First-principles data

Pd2ScTe3 (P-3m1) by r2SCAN => density of electronic states g(E) within roughly 0.4 eV on either side of the Fermi level 0.507 states/eV per atom